A surface Al atom (bonded to 3 N, and to F of the adsorbate; 1.8 Å below the adsorbate-free surface's top heavy atom) beside reacted WF6 (split into F5H2NW (with NH2 from the slab, on N) and F (on Al)) on (10-10)-oriented AlN whose outermost Al atoms each carry one NH2 and whose outermost N atoms each carry one H (coverage 1.08 per nm²) was studied in r2SCAN+rVV10 (remark: other products may be lower), where its shortest Al–N bond length equals 1.87 Å, its d_max(Al–N) equals 1.88 Å and its Al–F bond length to the adsorbate equals 1.68 Å.

Within DFT-HSE06, rhenium at the titanium position (ReTi) in tetragonal SrTiO3 (charge +2, spin 1/2, about C1 symmetry, nucleus: O with 1 Re at 1.91 Å, 1 Ti at 2.09 Å and 2 Sr at 2.73 Å, 1.91 Å from the atom with the most spin, mean of 2 alike) (remark: some of the distortion may be the host's own) is found to have an isotropic ¹⁷O HFCC of -4.26 MHz, a ¹⁷O anisotropic hfi parameter (A∥ − a)/2 of -13.5 MHz, an e²qQ/h for ¹⁷O of -2.88 MHz, a η of 0.82, a Voronoi spin population of the atom of 0.083 electrons and a net s-electron spin within the atom's projector augmented-wave sphere of 0.001 electrons.

gaseous MgCl(OEt) (name: chloro(ethoxo)magnesium) was studied in G0W0@ωB97X-D3(BJ)//ωB97X-D3(BJ) (remark: not checked against measurements), where its IE of occupied level 2, numbered from the top with degenerate levels merged equals 11.6 eV, its IE of occupied level 3, numbered from the top with degenerate levels merged equals 12.6 eV, its IE of occupied level 4, numbered from the top with degenerate levels merged equals 13.3 eV, its IE of occupied level 5, numbered from the top with degenerate levels merged equals 14.2 eV, its IE of occupied level 6, numbered from the top with degenerate levels merged equals 15.7 eV and its IE of occupied level 7, numbered from the top with degenerate levels merged equals 15.9 eV.

the gas-phase dissociative ionization e⁻ + SiMe2F(NHSiMe3) → SiMe2(NHSiMe3)⁺ + F + 2 e⁻ was studied in CCSD(T)//ωB97X-D3(BJ) (remark: not checked against measurements), where its thermodynamic energy threshold E_thr at 0 K equals 12.43 eV.